{"formula": "Ca2CoNpO6", "sg": "P21/c", "xc": "r2SCAN+U shifted to the HSE06 gap", "refractive index extrapolated to infinite wavelength": 2.17, "high-frequency relative permittivity": 4.71, "optical constant n at 589 nm": 2.26, "long-wavelength birefringence": 0.022, "double refraction for 589 nm light": 0.025, "Abbe value": 15}
{"formula": "Y2AgSn", "sg": "P21/m", "xc": "r2SCAN", "formation energy from the elements [eV per atom]": -0.62}
{"formula": "ZrPd9Sn2", "sg": "P4/mmm, #123", "xc": "r2SCAN", "ρλ product along the least favorable axis [×10⁻¹⁶ Ω m²]": 35.2}
{"formula": "Ti3NbSn2N2", "sg": "P3m1, #156", "xc": "r2SCAN", "absorption cross section per unit volume of a small sphere in water from 400 to 700 nm [μm²/μm³]": 17, "absorption cross section per unit volume of a small sphere in water from 700 to 1350 nm [μm²/μm³]": 5.3}